Within DFT (r2SCAN), YZrBe2Si2 (P-3m1) is found to have a formation energy from the elements of -0.7 eV/atom.

Within hybrid DFT (HSE06), CaHfN2 (R-3m) is found to have a volume of 13 A^3/atom.

K2SiAs2 (Ibam) was studied in DD-r²SCANH with spin-orbit coupling, where its theoretical energy gap equals 2.2 eV.

GeSi11C12 (P31m) was studied in HSE06+D3, where its theoretical energy gap equals 3.1 eV.